formula, symmetry, system, functional, workfunction [eV]
CaIn₄Zn, -, "slab cut parallel to the (110) plane, thickness t ≈ 13 Å (ordered-cell indices), Sr substitution at the outermost Ca sites", PBEsol, 3.41
PdPt, P6̄m2, "(112̄0) facet, 6.8-Å-thick slab", LDA, 5.18
TiZn₃, P6₃/mmc, "(0001) facet, 6.4-Å-thick slab", PBEsol, 4.23
Al₆CoCu₂Ru, P3m1, "(112̄0) facet, 8.2-Å-thick slab", HSE06, 4.56
BaCoSi₂, -, "slab cut parallel to the (100) plane, thickness t ≈ 10 Å (ordered-cell indices), Sr substitution at the outermost Ba sites", r²SCAN, 3.37
CuLa₂NiPd, P2₁/m, "(010) facet, 14.5-Å-thick slab", PBEsol, 3.13
Zr4GeC2As, P-6m2, "(11-20) surface, 5.0 Å film", HSE03, 3.46
Co₂Ga₂Sr, P4/nmm, "(100) facet, 4.2-Å-thick slab", PBEsol, 2.80
IrCo3Ni, R3m, "(11-20) surface, 3.8 Å film", r²SCAN, 4.37
As₄Nb₅Pd₄, I4/m, "(110) facet, 7.4-Å-thick slab", HSE06, 4.16
MoTa₅W₆, Immm, "(001) facet, 6.8-Å-thick slab", HSE06, 4.91
V2Ru, P-3m1, "(11-20) surface, 10.3 Å film", PBEsol, 4.60